Calculated properties

We ran DD-PBE0 on HSE06 geometries on the (C$_{\mathrm{O}}$ + Si$_{\mathrm{Zr}}$) complex in monoclinic ZrO$_2$ (space group P2$_1$/c) (charge +1, spin 1/2, on the O site with 4 Zr at a mean 2.21 Å, about C1 symmetry, nucleus: Zr with 7 O at 2.02 to 2.41 Å, 3.39 Å from the atom with the most spin) (remark: this charge is never the stable one) and found that its quadrupole coupling eQVzz/h of ⁹¹Zr is -38.6 MHz and its net spin on the atom (in its Voronoi cell) is 0.007 electrons.
When the (F$_{\mathrm{O}}$ + Ti$_{\mathrm{Hf}}$) complex in ordered Hf$_{0.5}$Zr$_{0.5}$O$_2$ (space group Pc) (polar orthorhombic phase, Hf and Zr in alternate (001) planes, charge -1, spin 1, on the O site with 2 Hf and 1 Zr at a mean 2.11 Å, about C1 symmetry, nucleus: Zr with 7 O at 2.05 to 2.26 Å, 3.89 Å from the atom with the most spin) is calculated with HSE06 (remark: not checked against measurements; the sign means little, as η is near 1), the quadrupole coupling eQVzz/h of ⁹¹Zr is 15.5 MHz and the field-gradient asymmetry η is 0.97.
We ran DD-PBE0 on HSE06 geometries on the (Va$_{\mathrm{O}}$ + H$_{\mathrm{i}}$) complex in zircon-type ZrSiO$_4$ (charge -2, spin 1/2, about C1 symmetry, nucleus: Zr with 1 H at 2.02 Å and 7 O at 2.11 to 2.33 Å, 3.15 Å from the atom with the most spin) (remark: not checked against measurements) and found that its quadrupole coupling eQVzz/h of ⁹¹Zr is 22.5 MHz.
When the (Ti$_{\mathrm{Hf}}$ + Zr$_{\mathrm{Hf}}$) complex in ferroelectric orthorhombic HfO$_2$ (charge -2, spin 1, about C1 symmetry, nucleus: Zr with 7 O at 2.03 to 2.35 Å, part of the defect, 3.67 Å from the atom with the most spin) is calculated with PBEsol on HSE06 geometries (remark: not checked against measurements; the electron may be partly the host's own), the quadrupole coupling eQVzz/h of ⁹¹Zr is 18.7 MHz.